formula	space group	case	theory	Tr(κ$_{ph}$)/3 at T = 300 K from the phonon Boltzmann equation at the r2SCAN level, with one atomic species assigned a different mass [W/m-K]	r2SCAN Boltzmann-transport lattice thermal conductivity κ$_{l}$ along the best-conducting direction at 300 K after mass substitution on one element [W/m-K]	r2SCAN BTE phonon thermal conductivity κ$_{ph}$ in the direction of poorest heat conduction at 300 K, with one element assigned a different mass [W/m-K]	r2SCAN-BTE phonon thermal conductivity anisotropy factor (highest/lowest direction) at 300 K after changing the atomic mass of one element	orientationally averaged lattice thermal conductivity κ$_{l}$ at 300 K with monoisotopic elements and mass substitution on one species (Peierls–Boltzmann equation, r2SCAN) [W/m-K]	mean fractional linewidth ⟨Γ/ω⟩ at T = 300 K from the phonon BTE (r2SCAN, one element assigned a different mass) [%]
TiGeO4	I41md	temperature: 300, grain: 20, mass of: Ge, mass: 47.9	Boltzmann equation in r²SCAN, with Ge's mass set to 47.9	8.02	8.19	7.67	1.07	8.06	3.88
Zn5OSe4	I-4m2	temperature: 300, mass of: O, mass: 79.0	Boltzmann equation in r²SCAN, with O's mass set to 79	4.53	4.95	3.70	1.34	4.59	2.96
silicon monoselenide	Pnma	temperature: 300, mass of: Si, mass: 72.6	Boltzmann equation in r²SCAN+D4, with Si's mass set to 72.6	2.61	5.32	0.74	7.20	2.66	1.70
MgHgTe2	I-42d	temperature: 300, mass of: Hg, mass: 24.3	Boltzmann equation in r²SCAN+rVV10, with Hg's mass set to 24.3	1.86	1.93	1.73	1.11	1.88	4.57